DFT (r2SCAN) gives the polar Pca2₁ phase of HfO2 with 6.25 cat.% Gd and compensating vacancies on 1.56% of O sites ((111) film at +2% biaxial strain, one quasi-random Hf30Gd2O63 cell, single domain, axis 1 the long one and 3 along the polarization as counted from fluorite) (remark: not checked against measurements) a second-order elastic constant C44 of 81 GPa, a second-order elastic constant C55 of 48 GPa and a second-order elastic constant C66 of 97 GPa.
LAK on r2SCAN geometries gives a Zn atom (bonded to 4 O at 1.91 to 2.01 Å) in Ga-Zn-O in the amorphous phase (Ga:Zn at. ratio 1:5) (defect-free, quenched sample 2) (remark: such values missed their lab check; a learned potential made the glass) a ⁶⁷Zn quadrupolar coupling constant C_Q of 14.3 MHz.
r2SCAN+rVV10 gives the reaction Zr-O + H2O → Zr-OH + H-O of one molecule with one Zr-O bond in ZrSiO4 with an amorphous structure (at one 2.09 Å bond picked for a low transition state, with the attacked Zr bonded to 5 O, and the leaving O to 3 Zr at angles of 98° and 149° to the bond) (remark: a learned potential made the glass; other bonds change too; the attacked bond doesn't fully break) a transition-state ΔZPE with respect to the free molecule and the bare glass of 0.01 eV and a ΔZPE of reaction (vs. free molecule + bare glass) of 0.13 eV.
harmonic transition-state theory on optB88-vdW//rev-vdW-DF2 gives the dissociation of adsorbed MoOCl4 into adsorbed MoCl4 and O on O-precovered Mo(110) (10.7 O atoms per nm²) (1.12 nm² cell) (remark: the same calculation in rev-vdW-DF2 missed its lab check on clean surfaces' barriers; the layer rearranges into a higher form than its reference, and a lower one may exist; a pose with a barely broken bond is lower; an adsorbed state may be short-lived; it may split as it lands; the layer has a lower arrangement that the search missed; the barrier may be far too high, as the path may not begin at the reactant's lowest pose; may be too fast, as any rise to the separated fragments isn't counted) a log10 of the rate constant of the forward reaction in s⁻¹ at 200 °C of 2.1, a log10 of the rate constant of the forward reaction in s⁻¹ at 300 °C of 3.9 and a log10 of the rate constant of the forward reaction in s⁻¹ at 400 °C of 5.1.